La3Rh7Au2 (C2/m), neutral rhodium-site vacancy (V(Rh)) (7-fold site), supercell size: 36 atoms | HISS | D(E) averaged from about 0.4 eV below to about 0.4 eV above E_F: 0.437 states/eV per atom
MnSn2SbO8 (Cmmm), aluminum incorporated on the tin sublattice (Al(Sn)), sublattice concentration 1/4 | DFT-PBEsol | D(E) averaged from about 0.4 eV below to about 0.4 eV above E_F: 0.122 states/eV per atom | electron spin polarization in an energy window around E_F: -74.80 % | total spin moment m_s of the cell: 5.017 μB | max. atomic spin moment m_s: 2.203 μB